Within r2SCAN+U, Cu3Ga2W2O12 in Pn-3 is found to have a density of 7.42 g/cm³ and an energy above competing phases of 32 meV/atom.
The (001) face of Ta₂SiB₂ in Pmmn, orthorhombic (slab: large) was studied in RPBE, where its adsorption energy of CO by RPBE equals -0.44 eV.
NaLi3CaGd4Mg3Si4O16F8 in C2 was studied in HSE06, where its energy of formation equals -3.29 eV per atom.
MnFeCo₆ in Amm2, orthorhombic was studied in r2SCAN, where its largest atomic moment equals 3.37 μB, its magnetisation equals 2.27 T, its size of the spin polarisation at Fermi level equals 59 % and its lead of parallel spins over the best other order equals 140 meV per magnetic atom.
HgGa2O4 in Fd-3m was studied in HSE06, where its energy of formation equals -1.44 eV per atom.
columbite nickel(II) niobate was studied in r2SCAN+U+rVV10, where its energy of formation equals -2.63 eV per atom.
Within r2SCAN, MoGaGe in P3212 is found to have an energy of formation of -0.14 eV per atom.
Ac₂Si₂S₇ in P1̄, triclinic was studied in HSE06, where its theoretical band gap equals 3.54 eV.
Pd6AuAl in Cmcm was studied in r2SCAN, where its bulk modulus equals 174 GPa.
BaZrSn in P4/nmm, tetragonal was studied in r2SCAN+rVV10, where its bulk modulus equals 34 GPa.
Within r2SCAN, the (101) face of beta-pentalithium aluminate is found to have an ionization potential of 4.97 eV.
ScNbN2 in P63/mmc was studied in PBEsol, where its net moment equals 0.00 μB per atom.
The (110) surface of CuBe2AlTe4 in I-42m was studied in r2SCAN+rVV10, where its surface energy equals 0.55 J/m².
Within r2SCAN+rVV10, Co₂Ni₅Ga₄Sb₄ in R3m, rhombohedral is found to have a volume of 14.9 Å³ per atom.
AgCd2GaO4 in I-42m was studied in HSE06, where its theoretical band gap equals 1.08 eV.
YCuS2 in Pnma was studied in r2SCAN, where its net moment equals 0.00 μB per atom.